At the RPBE//rev-vdW-DF2 level, the reaction Ir(EtCp)(cod)(g) + 2 chd(g) → Ir(s) + cyclo[C(CHCH3)CHCHCHCH](g) + 10/3 C6H6(g) + 9/2 H2(g) (chd: 1,3-cyclohexadiene, cod: 1,5-cyclooctadiene) (remark: this method missed its lab check, putting depositions too far uphill) shows a ZPE-uncorrected reaction energy (electronic energies only) of 0.16 eV, a Gibbs free energy of reaction at 200 °C and 1 bar partial pressure of each gas of -4.67 eV, a Gibbs free energy of reaction at 300 °C and 1 bar partial pressure of each gas of -5.47 eV and a Gibbs free energy of reaction at 400 °C and 1 bar partial pressure of each gas of -6.28 eV.

At the RPBE//rev-vdW-DF2 level, the reaction 3 RuSi(s) + Ru(acac)3(g) → 3 SiO2(s) + 4 Ru(s) + 39/4 C(s) + 21/4 CH4(g) (acac: acetylacetonate) (remark: this method missed its lab check, putting depositions too far uphill) shows a ZPE-uncorrected reaction energy (electronic energies only) of -13.16 eV, a Gibbs free energy of reaction at 200 °C and 1 bar partial pressure of each gas of -15.22 eV, a Gibbs free energy of reaction at 300 °C and 1 bar partial pressure of each gas of -15.58 eV and a Gibbs free energy of reaction at 400 °C and 1 bar partial pressure of each gas of -15.92 eV.

At the rev-vdW-DF2 level, the reaction Rh(hfac)(CO)2(g) + 5/4 O2(g) → Rh(s) + CF3CHO(g) + 3/2 CF2O(g) + 1/2 CO2(g) + 3 CO(g) (hfac: hexafluoroacetylacetonate) (remark: this method missed its lab check, putting depositions too far uphill) shows a ZPE-uncorrected reaction energy (electronic energies only) of -1.97 eV, a Gibbs free energy of reaction at 200 °C and 1 bar partial pressure of each gas of -5.15 eV, a Gibbs free energy of reaction at 300 °C and 1 bar partial pressure of each gas of -5.76 eV and a Gibbs free energy of reaction at 400 °C and 1 bar partial pressure of each gas of -6.36 eV.

At the RPBE//rev-vdW-DF2 level, Mo(CO)₆(g) + 3 H₂O₂(g) → Mo(s) + 3 CO₂(g) + 3 CO(g) + 3 H₂O(g) (remark: this method missed its lab check, putting depositions too far uphill) shows a ZPE-uncorrected reaction energy (electronic energies only) of -8.03 eV, a Gibbs free energy of reaction at 200 °C and 1 bar partial pressure of each gas of -11.33 eV, a Gibbs free energy of reaction at 300 °C and 1 bar partial pressure of each gas of -11.97 eV and a Gibbs free energy of reaction at 400 °C and 1 bar partial pressure of each gas of -12.61 eV.

According to rev-vdW-DF2, the reaction Ru(acac)3(g) → Ru(s) + 15/4 C2H4(g) + 6 CO(g) + 3/2 CH4(g) (acac: acetylacetonate) (remark: this method missed its lab check, putting depositions too far uphill) has a ZPE-uncorrected reaction energy (electronic energies only) of 8.27 eV, a Gibbs free energy of reaction at 200 °C and 1 bar partial pressure of each gas of -0.28 eV, a Gibbs free energy of reaction at 300 °C and 1 bar partial pressure of each gas of -1.89 eV and a Gibbs free energy of reaction at 400 °C and 1 bar partial pressure of each gas of -3.47 eV.

At the r²SCAN+rVV10//rev-vdW-DF2 level, the reaction Co(tmeda)Cl2(g) + 3 SiH3N(CH3)2(g) → CoSi2(s) + tmeda(g) + 3 CH3NCH2(g) + SiCl2(g) + 6 H2(g) (tmeda: tetramethylethylenediamine) (remark: this method missed its lab check, putting depositions too far uphill) shows a ZPE-uncorrected reaction energy (electronic energies only) of 4.85 eV, a Gibbs free energy of reaction at 200 °C and 1 bar partial pressure of each gas of -0.17 eV, a Gibbs free energy of reaction at 300 °C and 1 bar partial pressure of each gas of -1.04 eV and a Gibbs free energy of reaction at 400 °C and 1 bar partial pressure of each gas of -1.92 eV.

At the r²SCAN+rVV10//rev-vdW-DF2 level, the reaction of gaseous PtF₆ with 5/2 SiH₃N(CH₃)₂(g) to give solid PtSi, 3/2 SiF₄(g), 5/2 HN(CH₃)₂(g) and 5/2 H₂(g) (remark: this method missed its lab check, putting depositions too far uphill) shows a ZPE-uncorrected reaction energy (electronic energies only) of -17.98 eV, a Gibbs free energy of reaction at 200 °C and 1 bar partial pressure of each gas of -19.40 eV, a Gibbs free energy of reaction at 300 °C and 1 bar partial pressure of each gas of -19.71 eV and a Gibbs free energy of reaction at 400 °C and 1 bar partial pressure of each gas of -20.02 eV.

At the r²SCAN+rVV10//rev-vdW-DF2 level, the reaction MoBr4(g) + 8 SiH2I2(g) → MoSi2(s) + 4 SiI4(g) + 2 SiBr2(g) + 8 H2(g) (remark: this method missed its lab check, putting depositions too far uphill) shows a ZPE-uncorrected reaction energy (electronic energies only) of -0.29 eV, a Gibbs free energy of reaction at 200 °C and 1 bar partial pressure of each gas of -2.57 eV, a Gibbs free energy of reaction at 300 °C and 1 bar partial pressure of each gas of -2.98 eV and a Gibbs free energy of reaction at 400 °C and 1 bar partial pressure of each gas of -3.40 eV.

At the r²SCAN+rVV10//rev-vdW-DF2 level, the reaction Ni(Me-amd)2(g) + SiH2I2(g) → NiSi(s) + 2 HMe-amd(g) + I2(g) (HMe-amd: N,N'-dimethylacetamidine, Me-amd: N,N'-dimethylacetamidinate) (remark: this method missed its lab check, putting depositions too far uphill) shows a ZPE-uncorrected reaction energy (electronic energies only) of -1.05 eV, a Gibbs free energy of reaction at 200 °C and 1 bar partial pressure of each gas of -1.46 eV, a Gibbs free energy of reaction at 300 °C and 1 bar partial pressure of each gas of -1.58 eV and a Gibbs free energy of reaction at 400 °C and 1 bar partial pressure of each gas of -1.70 eV.

According to RPBE//rev-vdW-DF2, the reaction Ti(N(CH3)2)3Cp(g) + Al(C2H5)3(g) → TiAl(s) + 7 C2H4(g) + 3 HCN(g) + 7/2 H2(g) (remark: this method missed its lab check, putting depositions too far uphill) has a ZPE-uncorrected reaction energy (electronic energies only) of 8.99 eV, a Gibbs free energy of reaction at 200 °C and 1 bar partial pressure of each gas of -0.29 eV, a Gibbs free energy of reaction at 300 °C and 1 bar partial pressure of each gas of -1.94 eV and a Gibbs free energy of reaction at 400 °C and 1 bar partial pressure of each gas of -3.59 eV.

According to r²SCAN+rVV10//rev-vdW-DF2, the reaction 2 Al(C2H5)3(g) + 1/2 [NiCl2]2(g) → Ni(s) + 2 Al(C2H5)2Cl(g) + C2H4(g) + C2H6(g) (remark: this method missed its lab check, putting depositions too far uphill) has a ZPE-uncorrected reaction energy (electronic energies only) of -2.84 eV, a Gibbs free energy of reaction at 200 °C and 1 bar partial pressure of each gas of -3.67 eV, a Gibbs free energy of reaction at 300 °C and 1 bar partial pressure of each gas of -3.84 eV and a Gibbs free energy of reaction at 400 °C and 1 bar partial pressure of each gas of -4.00 eV.

According to r²SCAN+rVV10//rev-vdW-DF2, the reaction 4 Ru(tmm)(CO)3(g) + 95/3 Al(CH3)3(g) + 16/3 H2(g) → Ru4Al13(s) + 56/3 AlH(CH3)2(g) + 8 C2H2(g) + 12 CO(g) + 173/3 CH3(g) (tmm: trimethylenemethane) (remark: this method missed its lab check, putting depositions too far uphill) has a ZPE-uncorrected reaction energy (electronic energies only) of 123.27 eV, a Gibbs free energy of reaction at 200 °C and 1 bar partial pressure of each gas of 78.08 eV, a Gibbs free energy of reaction at 300 °C and 1 bar partial pressure of each gas of 70.17 eV and a Gibbs free energy of reaction at 400 °C and 1 bar partial pressure of each gas of 62.34 eV.

According to r²SCAN+rVV10//rev-vdW-DF2, the reaction of gaseous TaF₅ with 13/4 SiH₃N(CH₃)₂(g) to give solid TaSi₂, 5/4 SiF₄(g), 13/4 CH₃NCH₂(g) and 13/2 H₂(g) (remark: this method missed its lab check, putting depositions too far uphill) has a ZPE-uncorrected reaction energy (electronic energies only) of 2.21 eV, a Gibbs free energy of reaction at 200 °C and 1 bar partial pressure of each gas of -2.20 eV, a Gibbs free energy of reaction at 300 °C and 1 bar partial pressure of each gas of -2.96 eV and a Gibbs free energy of reaction at 400 °C and 1 bar partial pressure of each gas of -3.74 eV.

According to optB88-vdW//rev-vdW-DF2, the reaction CoCp(CO)2(g) + 2 SiHCl3(g) + 1/2 H2(g) → CoSi(s) + SiCl4(g) + CpH(g) + 2 CO(g) + 2 HCl(g) (remark: this method missed its lab check, putting depositions too far uphill) has a ZPE-uncorrected reaction energy (electronic energies only) of 2.26 eV, a Gibbs free energy of reaction at 200 °C and 1 bar partial pressure of each gas of 0.59 eV, a Gibbs free energy of reaction at 300 °C and 1 bar partial pressure of each gas of 0.26 eV and a Gibbs free energy of reaction at 400 °C and 1 bar partial pressure of each gas of -0.06 eV.

According to optB88-vdW//rev-vdW-DF2, the reaction W((CH3)3CN)2(N(CH3)2)2(g) + 2 SiHCl3(g) + 3 H2(g) → WSi2(s) + 2 CH3C(CH2)CH3(g) + 2 CH3NCH2(g) + 6 HCl(g) + 2 NH3(g) (remark: this method missed its lab check, putting depositions too far uphill) has a ZPE-uncorrected reaction energy (electronic energies only) of 7.01 eV, a Gibbs free energy of reaction at 200 °C and 1 bar partial pressure of each gas of 2.39 eV, a Gibbs free energy of reaction at 300 °C and 1 bar partial pressure of each gas of 1.47 eV and a Gibbs free energy of reaction at 400 °C and 1 bar partial pressure of each gas of 0.55 eV.

At the rev-vdW-DF2 level, the reaction Ti(N(CH3)2)4(g) + 2 SiH4(g) → TiSi2(s) + 4 CH3NCH2(g) + 6 H2(g) (remark: this method missed its lab check, putting depositions too far uphill) shows a ZPE-uncorrected reaction energy (electronic energies only) of 4.54 eV, a Gibbs free energy of reaction at 200 °C and 1 bar partial pressure of each gas of -0.55 eV, a Gibbs free energy of reaction at 300 °C and 1 bar partial pressure of each gas of -1.44 eV and a Gibbs free energy of reaction at 400 °C and 1 bar partial pressure of each gas of -2.35 eV.